DFT results

In2Ga5PSb6 (R3m), at 0.5 GPa | HSE06 | theoretical band gap: 0.00 eV
GeO, ultrathin sheet | r²SCAN | theoretical band gap: 2.64 eV
UNCl (P4/nmm) | vdW-DF2 (remark: doubtful) | theoretical band gap: 0.00 eV
Be$_{2}$GeSiAs$_{4}$ (Ama2, No. 40) | HSE06 | theoretical band gap: 0.91 eV
Al2BAs3 (Imm2), +0.75% shear strain between [001] and [100] | DD-r²SCANH | theoretical band gap: 1.47 eV
2H-SnS$_{2}$ (P$\bar{3}$m1, No. 164), +2.4% shear deformation between [1$\bar{1}$00] and [11$\bar{2}$0] | rVV10 | theoretical band gap: 1.38 eV [experiment: unstrained SnS2 (P-3m1): band gap = 2.2 eV (298 K, direct)]
B27-TiB | HSE06 | theoretical band gap: 0.00 eV [experiment: band gap = 0 eV (a metal, no gap)]
ZrWCoSi$_{2}$ (I$\bar{4}$m2, No. 119) | PBEsol | theoretical band gap: 0.00 eV
Pb$_{5}$S$_{2}$SeTe$_{2}$ (C2/m, No. 12) | r²SCAN | theoretical band gap: 0.82 eV
Ge3Si3C2 (Pm), +0.5% biaxial strain in the (001) plane | PBEsol | theoretical band gap: 0.00 eV
Ca2Cd4Zn3Ga (P-4m2) | LDA | theoretical band gap: 0.00 eV
Cd$_{2}$Mg$_{4}$S$_{3}$Se$_{3}$ (P3m1, No. 156) | PBEsol | theoretical band gap: 1.46 eV